First-principles data

[LAK with a full core hole on r²SCAN geometries] amorphous form of InGaZnO4, O atom (neighbours Ga at 1.85 Å (which has 4 O), Ga at 1.86 Å (4 O), In at 2.13 Å (4 O); 2.95 Å from the defect) at an O vacancy (charge 0; the missing O was bonded to 3 In and 1 Ga; nearest metals In at 1.5 Å, In at 2.1 Å, Ga at 2.5 Å, In at 2.8 Å and Ga at 3.5 Å), broadened by 1 eV, energy scale aligned to the experimental peak of ZnO (remark: such values missed their lab check; a learned potential made the glass): photon energy at which the O K-edge absorption cross section first reaches 0.25 Mb = 532.30 eV, O K-edge XAS intensity-weighted average energy (IWAE, 528–548 eV) = 538.77 eV, location of the 1st of 4 maxima in the O K-edge absorption cross-section = 534.4 eV, photon energy of O K-edge absorption peak 2 of 4 = 537.3 eV, hν at O K-edge XAS peak 3 of 4 = 542.4 eV, position of the 4th of 4 absorption peaks at the O K edge = 546.2 eV